formula	space group	theory	ΔHf [eV/atom]
At8 Li6 V1	Fm-3m	r²SCAN+rVV10	-1.0